Simulation summary

ordered Hf0.25Ti0.75Si0.75Ge0.25 (Pm, #6), +1.2% biaxial strain in the (010) plane by PBE => longest Ti–neighbour distance in the first coordination sphere 2.892 Å, lattice strain perpendicular to the (010) planes -0.923 %